DFT results

PBE+D3(BJ) gives a neutral Se monovacancy (next to 3 Nb) in YNbSe4 in P-6m2 (24-atom cell) (remark: doubtful: the cell, or its vacuum, may be too small for this result) a mean outward shift of the defect site's first shell of neighbours of 0.239 Å and a largest shift of a host atom of 0.598 Å. GGA-PBE gives a neutral Se monovacancy (site 4 of 4) in Cd4ZnSe4Te in Cm (30-atom cell) a mean outward shift of the defect site's first shell of neighbours of -0.160 Å and a largest shift of a host atom of 0.748 Å. PBE+D3(BJ) gives a neutral Te monovacancy (site 2 of 6) in ScBi2SbTe6 in Cm (30-atom cell) a mean outward shift of the defect site's first shell of neighbours of -0.153 Å and a largest shift of a host atom of 0.346 Å. GGA-PBE predicts that a neutral Si monovacancy (site 4 of 4) in ordered Si0.5Ge0.5 in Pm (32-atom cell) has a mean outward shift of the defect site's first shell of neighbours of -0.211 Å and a largest shift of a host atom of 0.580 Å. GGA-PBEsol predicts that a neutral Ti vacancy in Ti3Sb in Pm-3n (32-atom cell) has a mean outward shift of the defect site's first shell of neighbours of 0.007 Å and a largest shift of a host atom of 0.220 Å. r2SCAN+D3(BJ) predicts that a neutral Pt vacancy (site 2 of 3) in Pt3TeSe5 in P3m1 (36-atom cell) has a mean outward shift of the defect site's first shell of neighbours of 0.092 Å and a largest shift of a host atom of 0.324 Å. GGA-PBEsol predicts that a neutral Sb-on-As antisite in ordered GaSb0.5As0.5 in P-4m2 (32-atom cell) has a mean outward shift of the defect site's first shell of neighbours of 0.125 Å and a largest shift of a host atom of 0.140 Å. GGA-PBEsol predicts that a neutral Zr-on-Ba antisite in Ba2ZrTiO6 in Amm2 (30-atom cell) has a mean outward shift of the defect site's first shell of neighbours of -0.046 Å and a largest shift of a host atom of 0.464 Å. r²SCAN gives a neutral N monovacancy (next to 1 Nb and 4 Ti) in TiNbCN in P-6m2 (36-atom cell) a mean outward shift of the defect site's first shell of neighbours of 0.082 Å and a largest shift of a host atom of 0.088 Å. r²SCAN predicts that a neutral Al monovacancy in wurtzite AlP in P63mc (36-atom cell) (remark: doubtful: the run may have ended in a false, metastable or unconverged electronic or spin state) has a mean outward shift of the defect site's first shell of neighbours of 0.008 Å and a largest shift of a host atom of 0.093 Å. GGA-PBEsol gives a neutral Li monovacancy (5-fold site) in Li8TiO6 in P63cm (30-atom cell) a mean outward shift of the defect site's first shell of neighbours of 0.052 Å and a largest shift of a host atom of 0.256 Å. r2SCAN+D3(BJ) predicts that a neutral S monovacancy (site 3 of 4) in ordered W0.75Mo0.25S2 in Pmm2 (24-atom cell) has a mean outward shift of the defect site's first shell of neighbours of -0.043 Å and a largest shift of a host atom of 0.049 Å. GGA-PBEsol predicts that a neutral As-on-Sb antisite in In3As2Sb in P3m1 (24-atom cell) has a mean outward shift of the defect site's first shell of neighbours of -0.121 Å and a largest shift of a host atom of 0.145 Å. r²SCAN gives a neutral K-on-In antisite in KIn2Ga2 in I4/mmm (25-atom cell) a mean outward shift of the defect site's first shell of neighbours of 0.252 Å and a largest shift of a host atom of 0.305 Å. GGA-PBEsol gives a neutral Sb-on-In antisite (next to 1 As and 3 Sb) in In2Ga3As3Sb2 in Cm (30-atom cell) a mean outward shift of the defect site's first shell of neighbours of 0.094 Å and a largest shift of a host atom of 0.288 Å. GGA-PBEsol gives a neutral Au monovacancy (6-fold site) in SrAu5 in P6/mmm (36-atom cell) a mean outward shift of the defect site's first shell of neighbours of -0.064 Å and a largest shift of a host atom of 0.160 Å.